Simulation summary

| Crystal | Space group | Case | Functional | Remark | Result |
|---|---|---|---|---|---|
| α-Al2O3 | R-3c | Os on Al's site, charge -2, spin 1/2, about C1 symmetry | DD-PBE0 on HSE06 geometries | this charge is never the stable one | net spin on all the Al atoms 0.02 electrons; net spin on all the O atoms 0.26 electrons; net spin on all the Os atoms 0.71 electrons |
| aluminum nitride | - | Be_Al-H_i pair, charge state -1, total spin 1/2, point group approx. Cs | DD-PBE0 on HSE06 geometries | this charge is never the stable one | net spin on all the Al atoms 0.09 electrons; net spin on all the Be atoms 0.00 electrons; net spin on all the H atoms 0.53 electrons; net spin on all the N atoms 0.39 electrons |
| monoclinic HfO2 | P21/c | Al on Hf's site next to interstitial Cu, charge +3, spin 1/2, about C1 symmetry | HSE | - | net spin on all the Al atoms 0.00 electrons; net spin on all the Cu atoms 0.00 electrons; net spin on all the Hf atoms -0.03 electrons; net spin on all the O atoms 1.04 electrons |
| h-BN | P63/mmc | Al on B's site next to C on B's site, at the measured lattice, charge 0, spin 1/2, about C1 symmetry | HSE | - | net spin on all the Al atoms 0.02 electrons; net spin on all the B atoms 0.29 electrons; net spin on all the C atoms 0.54 electrons; net spin on all the N atoms 0.16 electrons |
| C | Fd-3m | Al on C's site next to O on C's site, charge -2, spin 1/2, about C1 symmetry | HSE | - | net spin on all the Al atoms 0.01 electrons; net spin on all the C atoms 0.88 electrons; net spin on all the O atoms 0.12 electrons |